First-principles data

Compound  Space group  Theory  Calculated band-gap energy [eV]
AgCuVO4  I-4  HSE06  2.36